With r2SCAN meta-GGA, we obtain for C on Si's site next to O on N's site in beta-Si3N4 [P63/m] (charge +1, Cs symmetry, local vibrational mode: the 3rd highest of 3, in a phonon gap) (remark: its lab check passed, but had no case like this; may lie within the host's longitudinal optical band) a mode frequency (harmonic) of 758 cm-1, a harmonic frequency with ¹³C substituted for ¹²C at the defect C atom of 755 cm-1 and a ¹⁸O-labelled mode wavenumber in the harmonic approximation (label replacing the ¹⁶O of the defect) of 755 cm-1.
With harmonic transition-state theory on RPBE//rev-vdW-DF2, we obtain for the reaction of AlF* with H* forming Al* and HF* on Al/Ni-terminated NiAl(110) (remark: no saddle was found on the path) a log₁₀(k1/s⁻¹), forward step, per site with θ = 1 for each adsorbed reactant, T = 200 °C of -11.5, a log₁₀(k1/s⁻¹), forward step, per site with θ = 1 for each adsorbed reactant, T = 300 °C of -6.8 and a log₁₀(k1/s⁻¹), forward step, per site with θ = 1 for each adsorbed reactant, T = 400 °C of -3.6.
Calculations on polar orthorhombic HfO2 whose cation sites are 6.25% Al and 3.12% Si, with 1.56% of the O sites vacant to compensate (zero stress, one Hf29Al2SiO63 SQS supercell, coherent switching path through the t-phase) with GGA-PBEsol (remark: not checked against measurements; the tetragonal structure is distorted) yield a ferroelectric switching barrier of 66.5 meV per formula unit, an energy of the switched state referenced to the as-built state, dopants staying on the same sites of 50.4 meV per formula unit and a c-axis spontaneous polarization, half the polarization change on switching of 39.3 μC cm⁻².
Calculations on O2 on P's site in free-standing monolayer phosphorene with r²SCAN+rVV10 (remark: such values missed their lab check) yield a donor level (+1/0) above Ev of -0.31 eV, a donor level (+1/0) below Ec of 1.34 eV, an ε(+1/0) − E_vac of -5.51 eV, an acceptor level (0/-1) above Ev of 0.97 eV, an acceptor level (0/-1) below Ec of 0.06 eV and an ε(0/-1) − E_vac of -4.23 eV.
Calculations on Mo(NH)F6* → Mo(NH)F5* + F* on the Mo/N-terminated β-Mo2N(001) surface with harmonic transition-state theory on r²SCAN+rVV10//rev-vdW-DF2 (remark: the same calculation in rev-vdW-DF2 missed its lab check on barriers; may include the slab's own magnetism) yield a log10 of the forward rate constant in s⁻¹ at 200 °C of 11.0, a log10 of the forward rate constant in s⁻¹ at 300 °C of 11.3, a log10 of the forward rate constant in s⁻¹ at 400 °C of 11.5 and a log10(k_rev/s⁻¹) at 300 °C, per site at unit coverages of -1.4.
Calculations on [VCl5(H2O)] + Cl⁻ = [VCl6]⁻ + H2O in water with r²SCAN-D4/SMD//B3LYP-D4 with no outer waters (remark: the same calculation in ωB97M-V/SMD missed its lab check; the method's mean absolute error on like measurements is 8.8 log units) yield a log10 of the complex formation constant at 25 °C of 8.7.
With optB88-vdW//rev-vdW-DF2, we obtain for the reaction H2* + Cl* → HCl* + H* on Si-terminated CoSi2(111) (remark: the same calculation in rev-vdW-DF2 missed its lab check) a reaction barrier referenced to the separately adsorbed reactants of 1.15 eV.
With HSE06 on r²SCAN geometries, we obtain for an O atom (bonded to 1 Ga and 3 Zn; 3.65 Å from the defect) at an O vacancy holding two H (charge +2; as one H on metal and a hydroxyl; the missing O was bonded to 2 In and 2 Zn; nearest metals In at 2.0 Å, Zn at 2.5 Å, In at 2.8 Å, Zn at 3.1 Å and Zn at 3.5 Å) in amorphous indium gallium zinc oxide with an atomic ratio of In:Ga:Zn = 1:1:2 (remark: such values missed their lab check; a learned potential made the glass) a C_Q(¹⁷O) of -3.78 MHz.
Calculations on the gas-phase reaction YH3 + H2O → YH2(OH) + H2 with ωB97M-V//PBE0-D3(BJ) (remark: not checked against measurements; the reactants first form a complex; the barrier from the reactants' complex may be much higher) yield an enthalpy of activation at 298 K (one step, relative to separated reactants) of -108.7 kJ mol⁻¹, a single-step Gibbs energy of the transition state relative to separated reactants at 298 K and 1 bar of -69 kJ mol⁻¹, a single-step Gibbs energy of the transition state relative to separated reactants at 500 K and 1 bar of -42 kJ mol⁻¹ and a single-step Gibbs energy of the transition state relative to separated reactants at 700 K and 1 bar of -15 kJ mol⁻¹.
With optB88-vdW//r²SCAN+rVV10, we obtain for the reaction Hf(NMe2)4 → Hf(NMe2)3* + NMe2* (Hf(NMe2)4 = tetrakis(dimethylamido)hafnium) at a full inhibitor layer of 1,3-dimethylimidazol-2-ylidene (bound by IMe → C5H7N2* + ½ H2; 3.4 per nm²), less one molecule per cell, on bare Cu(111) (1.48 nm² cell) (remark: not checked against measurements; the inhibitors move aside, over an unknown barrier) a transition-state level, with the zero of energy at the separated reactants of 1.54 eV, an ETS − EIS, with the adsorbed state as initial state (IS) of 2.75 eV and an adsorbed-product state energy with respect to the isolated reactants of 1.32 eV.
With harmonic transition-state theory on r²SCAN+rVV10//rev-vdW-DF2, we obtain for the loss of one H atom from adsorbed CH3OH to the Rh(111) surface, leaving CH3O* and H*, at a CO precoverage of 6.0 per nm² (slab area 1.01 × 10⁻¹⁴ cm² per cell) (remark: the same calculation in rev-vdW-DF2 missed its lab check on clean surfaces' barriers; any barrier to entering the layer is left out; the slab's lower magnetic state isn't used) a log10 of the reactive uptake coefficient at 300 °C, excluding site blocking by the layer of -2.2.
Calculations on ZnCl2 + SiH4 → Zn(SiH3)Cl + HCl (silylation, gas phase) with r²SCAN-D4//ωB97X-D3(BJ) (remark: not checked against measurements) yield a Δ‡H at 298 K (singlet PES, referenced to separated reactants) of 125.8 kJ mol⁻¹.
With RPBE, we obtain for L12 Pt3Ag [Pm-3m] a unit-cell parameter a of 4.0277 angstrom. When it is measured, a = 3.9 Å (AuCu3 I type (L1_2)).
With PBEsol on HSE06 geometries, we obtain for the (F_i–F_i) defect complex in monoclinic indium gallium zinc oxide (InGaZnO4) [P2/m, No. 10] (Ga and Zn ordered in rows, charge -1, spin 1/2, about Cs symmetry, nucleus: Zn with 6 O at 2.00 to 2.29 Å, 2.24 Å from the atom with the most spin) (remark: this charge is never the stable one; the sign means little, as η is near 1) a zinc-67 nuclear quadrupole coupling constant (NQCC) of -10.7 MHz.
With r²SCAN+rVV10, we obtain for the added Ni atom (originally bonded to 3 Ni) carrying 1 PF3 on Ni(111) with an adatom (periodic surface cell, 1.30 nm² in area) (remark: a state may be metastable) a Bader charge on Ni of 0.07 e, a Σq_Bader over the ligands of -0.04 e, an outward displacement of the Ni atom of 0.03 angstrom, a minimum Ni-surface bond length of 2.29 angstrom and a number of surface atoms still bonded to the Ni atom of 3.
Calculations on the reaction HfCl4 → HfCl3* + Cl* (dissociative adsorption) on bare InP(110) surface (slab model with a 1.47 nm² lateral cell) with transition-state theory on rev-vdW-DF2//r²SCAN+rVV10 (remark: r2SCAN+rVV10 missed its lab check on barriers) yield a log10 of the rate coefficient in s⁻¹ for crossing the barrier out of the adsorbed state at 100 °C of 6.3, a log10 of the rate coefficient in s⁻¹ for crossing the barrier out of the adsorbed state at 200 °C of 7.6, a log10 of the rate coefficient in s⁻¹ for crossing the barrier out of the adsorbed state at 300 °C of 8.5 and a log10 of the rate coefficient in s⁻¹ for crossing the barrier out of the adsorbed state at 400 °C of 9.1.
Calculations on tetrakis(dimethylamido)hafnium adsorbed on a full inhibitor layer of trimethoxy(propyl)silane (bound by Si(nPr)(OMe)3 + H* → SiC5H13O2* + CH4O; 2.8 per nm²) on amorphous SiO2 with 4.1 OH per 100 Å² of surface (1.45 nm² of surface per supercell) with optB88-vdW//r²SCAN+rVV10 (remark: not checked against measurements; one patch of a glass that a learned potential made; the slab has a lower form) yield a ΔE_ads for the molecularly adsorbed state (negative = stable) of -0.94 eV.
Calculations on an In atom (with a share of the trapped electrons; neighbours O at 2.08, 2.16, 2.30 and 2.34 Å; nearest metal Ga at 3.25 Å; 1.74 Å from the defect) at an O vacancy (charge 0; the missing O was bonded to 4 In; nearest metals In at 1.7 Å, In at 2.3 Å, In at 2.6 Å, In at 2.7 Å and Ga at 3.4 Å) in amorphous indium gallium zinc oxide with an atomic ratio of In:Ga:Zn = 10:1:1 with r2SCAN meta-GGA (remark: not checked against measurements; a learned potential made the glass; it may ionize in a larger cell; with the core hole its sign may differ) yield an initial-state In 1s binding energy relative to the average for indium in the defect-free film of 0.22 eV and an initial-state chemical shift of the In 1s XPS binding energy from the same atom's defect-free value of 0.16 eV.
Calculations on an anatase TiO2 supercell of 8 formula units with 2 Ti replaced by Ba and 2 O vacancies (most stable ordering identified (P-1), optimized at zero stress, undistorted anatase axes labeled so that a ≤ b) with GGA-PBEsol (remark: the same calculation in r2SCAN+rVV10 missed its lab check; the anatase cell is probably only metastable) yield a frequency of the soft mode polarized along a of 32 cm-1, a frequency of the soft mode polarized along b of 87 cm-1, a soft-mode frequency along the c axis of 32 cm-1, a fraction of the a-axis ionic permittivity due to the soft mode of 0.10, a relative contribution of the soft mode to the lattice dielectric constant along b of 0.30 and a fractional soft-mode contribution to ε_ion along c of 0.12.
With HSE06 ΔSCF, we obtain for an O atom (bonded to 3 Hf at 2.01 to 2.13 Å; 0.1 Å from the defect's centre; 4.3 Å into the amorphous HfO2 from the interface) at an O vacancy (charge +2; 4.2 Å into the amorphous HfO2 from the interface) in a stack of HfO2/Si(001) (remark: atoms' shifts narrowly missed their lab check; one small model of the interface; includes a wider rearrangement of the stack; atoms move off their sites; the defect has rebonded away from its first site; not converged with the cell's size) an O 1s core-level shift with respect to the mean binding energy in the interior of a-HfO2 without the defect of 0.87 eV.
With DD-PBE0 on HSE06 geometries, we obtain for V_O in monoclinic zirconium oxide [P21/c, No. 14] (charge +1, spin 1/2, on the O site with 3 Zr at a mean 2.09 Å, about C1 symmetry, nucleus: Zr with 6 O at 2.04 to 2.26 Å, with the most spin) a N↑ − N↓ in the atom's Voronoi cell of 0.267 electrons.
Calculations on Ba3Ge2N2 [P21/m] (r2SCAN structure, axes b < a < c) with GGA-PBEsol (remark: without dispersion, so weakly bound layers or chains may lie too far apart) yield an average carrier speed at the Fermi level of 4.07 ×10⁵ m/s.
With rev-vdW-DF2//PBE0-D3(BJ), we obtain for the gas-phase reaction SiF3CH3 → SiF3CH2 + H (remark: not checked against measurements) a heat of reaction, ΔH, at 298 K of 431.5 kJ mol⁻¹.
Calculations on the reaction C6H6* → cyclo[CCHCHCHCHCH]* + H* on Si-terminated tetragonal MoSi2(112) precovered with 16.9 Si per nm² (1.24 nm² cell) with optB88-vdW//rev-vdW-DF2 (remark: not checked against measurements; the surface itself rearranges; the layer rearranges into a lower form than its reference; the layer has a lower arrangement that the search missed) yield a ΔEr (each adsorbed species calculated separately) of -0.80 eV.
Calculations on P_La in hexagonal lanthanum(III) oxide with r2SCAN meta-GGA yield a d_min(P–O), q = +2 of 1.54 angstrom, a magnitude of the P displacement from its lattice site for defect charge +2 of 0.85 angstrom, a d_min(P–O), q = 0 of 1.64 angstrom and a magnitude of the P displacement from its lattice site for defect charge 0 of 0.09 angstrom.
Calculations on the reaction CH3C(CH2)CH3* → CH3C(CH2)CH2* + H* on W(110) with rev-vdW-DF2 (remark: not checked against measurements) yield a ΔEr (each adsorbed species calculated separately) of -0.90 eV.
Calculations on interstitial H near the interface of nitrided SiO2 on 4H-SiC(11-20) (depth of 3.8 Å in amorphous SiO2 from interface 2, 1 N neighbor(s) in charge state +1, 1 Si neighbor(s) in charge state -1) with HISS (remark: one site in one model; one charge is only metastable; its depth differs with its charge; the same calculation in HSE06 missed its lab check) yield a (+1/0) charge transition level above the VBM of 4H-SiC of 4.06 eV.
Calculations on Al_Sc in cubic scandium(III) oxide [Ia-3, No. 206] (at the 8a Wyckoff position with 6 O nearest neighbours, average distance 2.12 Å) with HSE06 hybrid DFT yield a lowest value of q among the stable charge states of 0.00 e.
Calculations on the (B_C–B_C) defect complex in 4H-carborundum (4H polytype, charge +1, spin 1/2, on the quasi-cubic site of C and the quasi-cubic site of C, about C1 symmetry, nucleus: B with 4 Si at 1.94 to 2.12 Å, part of the defect, 2.68 Å from the atom with the most spin) with PBEsol on HSE06 geometries (remark: probably depends on the cell's size) yield a ¹¹B Fermi contact term A_iso of 6.87 MHz, an A_dip(¹¹B) (A∥ = A_iso + 2A_dip) of 5.39 MHz, a CQ(¹¹B) of 2.52 MHz and a N↑ − N↓ in the atom's Voronoi cell of 0.073 electrons.
Calculations on (Si, Ti) co-doped monoclinic HfO2 (P21/c) with 3.12% Si and 3.12% Ti on the cation sites (unstressed, disorder represented by a single Hf30SiTiO64 quasirandom cell) with r2SCAN meta-GGA (remark: not checked against measurements) yield an average high-frequency dielectric constant ε∞ of 4.56.
Calculations on an N dangling bond (backed by two Si) with added H near the interface of nitrided SiO2 on Si(001) (2.0 Å into the amorphous SiO2 from interface 2) with HSE06 hybrid DFT (remark: one site in one model; a lower structure may be missing; this method missed its lab check) yield a ΔE_pass (molecular H2 reference, EF at Si midgap, negative if exothermic) of -2.11 eV.
Calculations on the gas-phase formation of CoH(CO)3 and SiHCl2CH2CHCH2 from Co(CH2CHCH2)(CO)3 and SiH2Cl2 via ligand exchange with PBE0-D3(BJ)//ωB97X-D3(BJ) (remark: not checked against measurements; part of the path wasn't followed, so the barrier may be higher) yield a Δ‡H at 298 K (singlet PES, referenced to separated reactants) of 97.7 kJ mol⁻¹.